First-principles data

Compound	Symmetry	Case	Functional	Remark	Result
BaSrAg4Ge2Si2	#38	(001)-plane biaxial strain: +4.5%	r²SCAN	-	lattice constant a 6.660 Å; lattice constant b 6.675 Å; lattice constant c 10.22 Å; density 6.269 g/cm³; mean distance to the nearest neighbour 2.717 Å; shortest distance from Ba to its first shell of neighbours 3.480 Å
ScSb2S4Br	#12	-	r²SCAN	-	hole mass (harmonic mean over directions) 0.512 m_e
VPdGe	P-62m	-	PBEsol	not the ground state	lowest optical phonon at the zone centre (negative if imaginary) -102.1 cm⁻¹
Cs2Ag3H5	#12	-	optB88-vdW	-	electron effective mass 0.96 electron masses